Simulation summary

Ge$_3$SiO$_8$ [C2] by DFT-LDA => CBM effective mass 0.51 m₀
LiPSe$_2$ [Cc], +1.6% biaxial strain parallel to (100) by DFT (PBEsol) => CBM effective mass 0.38 m₀